First-principles data

NaKCsH2F (space group I4mm) by GGA-PBEsol (remark: doubtful: the cell and its end members may not have kept one structure) -> energy relative to the composition-weighted average of CsNa2H2F and CsK2H2F in their Immm forms 11.02 meV per atom